defect chalcopyrite cadmium gallium telluride [I-4], +1.5% strain along the [001] axis, no transverse cell relaxation by PBE → mean nearest-neighbour (NN) spacing 2.708 Å, distance from cadmium to the closest atom in its first coordination shell 2.874 Å, distance from Cd to its farthest first-shell neighbor 2.874 Å
GeSi2O6 [C2], +1.5% biaxial strain in the (010) plane, other dimensions held by PBE → mean nearest-neighbour (NN) spacing 1.657 Å, distance from oxygen to the closest atom in its first coordination shell 1.639 Å
Ti3P2Te3 [P-62m], lattice fixed to that of Ti3P2Se3 by PBE → mean nearest-neighbour (NN) spacing 2.539 Å, ⟨dNN⟩ (Te site, 3-fold coordination) 2.513 Å
Mo2Se3Te [P3m1], +1% strain along the [11-20] axis, no transverse cell relaxation by PBE+D3(BJ) → mean nearest-neighbour (NN) spacing 2.562 Å, distance from selenium to the closest atom in its first coordination shell 2.528 Å, distance from Se to its farthest first-shell neighbor 2.546 Å
CsInCl4 [P42/nmc], -2.25% (001) biaxial strain, out-of-plane dimension fixed by PBEsol → mean nearest-neighbour (NN) spacing 2.556 Å, distance from cesium to the closest atom in its first coordination shell 3.531 Å, distance from Cs to its farthest first-shell neighbor 3.531 Å
KH2PO3S [Cm], +3% biaxial strain in the (100) plane, other dimensions held by PBEsol → mean nearest-neighbour (NN) spacing 1.512 Å, distance from potassium to the closest atom in its first coordination shell 2.887 Å, distance from K to its farthest first-shell neighbor 3.257 Å
wurtzite aluminum antimonide, sheared by +1.5% between the [11-20] and [0001] axes by PBEsol → mean nearest-neighbour (NN) spacing 2.660 Å, distance from antimony to the closest atom in its first coordination shell 2.660 Å, distance from Sb to its farthest first-shell neighbor 2.673 Å
alpha-Zn3P2 [P42/nmc], +2% biaxial strain in the (001) plane, other dimensions held by PBEsol → mean nearest-neighbour (NN) spacing 2.364 Å, distance from phosphorus to the closest atom in its first coordination shell 2.335 Å, distance from P to its farthest first-shell neighbor 2.594 Å